{"compound": "bare Ru(0001)", "system": "reaction [C4H11O3P]* + Ru(PhEt)(Et-chd) → [C4H11O3P]Ru(PhEt)* + Et-chd (Ru(PhEt)(Et-chd) = (1-ethyl-1,4-cyclohexadiene)(ethylbenzene)ruthenium) at a full inhibitor layer of butylphosphonic acid (bound by BuPO3H2 → PC4H10O3* + ½ H2; 5.7 per nm²), less one molecule per cell,, 1.57 nm² cell", "method": "r2SCAN+rVV10", "remark": "not checked against measurements; from a constrained structure, not a true saddle; the reference layer relaxed to a lower form", "saddle-point energy relative to the isolated reactants [eV]": 4.28, "surface reaction barrier starting from the adsorbed state [eV]": 5.06}
{"compound": "bare TiN(100)", "system": "reaction Ru(EtCp)2 → C14H17Ru* + H* (by C-H scission, on the surface's metal atoms; Ru(EtCp)2 = bis(ethylcyclopentadienyl)ruthenium) at a full inhibitor layer of trimethoxy(propyl)silane (bound by Si(nPr)(OMe)3 → SiC5H13O2* + CH3O*; 1.7 per nm²), 1.78 nm² cell", "method": "rev-vdW-DF2//r2SCAN+rVV10", "remark": "not checked against measurements; from a constrained structure, not a true saddle; other bonds change too", "saddle-point energy relative to the isolated reactants [eV]": 1.75, "ΔETS, inhibited minus uninhibited surface, each at its best site [eV]": 1.26}
{"compound": "a-InGaZnO4 (6.9 OH/nm²)", "system": "reaction [C6H6N]* + Hf(NMe2)4 → NMe2* + [C6H6N]Hf(NMe2)3 (Hf(NMe2)4 = tetrakis(dimethylamido)hafnium) at a full inhibitor layer of aniline (bound by aniline + OH* → C6H6N* + H2O; 4.3 per nm²), less one molecule per cell,, supercell area of 1.16 nm²", "method": "optB88-vdW//r2SCAN+rVV10", "remark": "not checked against measurements; may be too low, as electrons probably enter the slab's coarsely sampled conduction band; one patch of a glass that a learned potential made; the slab has a lower form", "saddle-point energy relative to the isolated reactants [eV]": 1.36, "surface reaction barrier starting from the adsorbed state [eV]": 2.53, "reaction energy to the adsorbed products, relative to the separated reactants [eV]": -0.18, "reaction energy to the fully separated products, referenced to the separated reactants [eV]": 0.45}
{"compound": "amorphous SiO2 with 4.1 OH per nm²", "system": "reaction O-H* + MoO2Cl2 → O-MoO2Cl* + HCl at a full inhibitor layer of 1,3-diisopropylimidazol-2-ylidene (bound by IiPr + H* → C9H17N2*; 0.7 per nm²), 1.45 nm² cell", "method": "ωB97M-V//r2SCAN+rVV10", "remark": "not checked against measurements; from a constrained structure, not a true saddle; one patch of a glass that a learned potential made; the slab has a lower form", "saddle-point energy relative to the isolated reactants [eV]": -0.67, "surface reaction barrier starting from the adsorbed state [eV]": 1.06}